First-principles data

HISS gives a (100)-oriented surface of LaRhNiP2 (P4/nmm) (6.1 Å film) a calculated bandgap energy of 0.00 eV.
DFT-HSE06 gives SnMoSe3Te (Pm) a calculated bandgap energy of 0.00 eV.
r2SCAN+D3(BJ)+SOC gives Sr4SbAs (P4/mmm) a density of states N(E) averaged over approximately EF ± 0.4 eV of 0.460 states/eV per atom.
DFT-PBEsol gives a neutral missing tungsten atom (Va(W)) (next to 3 Hf, 12 V and 1 W) in HfV8W3 (P3m1) (36-atom cell, from the pure elements) a formation enthalpy of 5.88 eV.
MS-PBEl predicts that arsenic on the silicon site (AsSi) in B2 FeSi (1 in 16) has a density of states N(E) averaged over approximately EF ± 0.4 eV of 0.426 states/eV per atom.
TM predicts that cadmium on the indium site (CdIn) in Zr4InN2 (Cmcm) (1 in 4) has a density of states N(E) averaged over approximately EF ± 0.4 eV of 0.391 states/eV per atom.
DFT-r2SCAN gives a (11-20)-oriented surface of RhAl3 (P6_3/mmc) (6.4 Å film) (remark: doubtful) a WF of 4.57 eV.
WC gives h-LiMnBO3 (remark: not the ground state) a largest atomic spin magnetic moment of 4.491 μ_B.
OFR2 predicts that a (110)-oriented film of Ti3TaNb (about 10 Å thick (on the ordered crystal's own axes)) has a WF of 3.60 eV.
DFT-r2SCAN gives neutral interstitial indium (In(i)) in CuIn2Bi2 (C2/c) (30-atom cell) a largest atomic shift in the host crystal of 2.259 Å.
MS-PBEl gives a (001)-oriented surface of Ba4ZnO (Cmcm) (10.7 Å film) a WF of 2.15 eV.
DFT-HSE06 gives H substituting for O (site 1 of 4) in SrAl4O7 (C2/c) (1 in 28) a calculated width of the largest electronic gap close to EF of 5.832 eV and a calculated energy gap between occupied and unoccupied states of 0.000 eV. Measurements on SrAl4O7 (C2/c) find an optical gap of 5.11 eV (powder, doped with 15% Dy3+, combustion synthesis, UV absorption).